Calculations on the initial uptake of MoOF4 with no inhibitor on native tungsten oxide, modeled as amorphous WO3 with 4.1 OH groups per nm², relative to amorphous SiO2 with 4.1 OH groups per nm² (precursor partial pressure 10 Pa) with transition-state theory on r²SCAN+rVV10 (no better than guessing on published processes) (remark: this method missed its lab check on sticking probabilities; first steps on ideal surfaces, not a film's selectivity; one patch of a glass that a learned potential made; the slab has a lower form; this approach missed its lab check on selectivity; uptake on oxidised W may be too high) yield a log₁₀ of the uptake-rate ratio of oxidized W to SiO2 at 250 °C of -0.2, a log₁₀ of the uptake-rate ratio of oxidized W to SiO2 at 400 °C of 0.0 and a log₁₀ of the uptake-rate ratio of oxidized W to SiO2 at 550 °C of 0.3.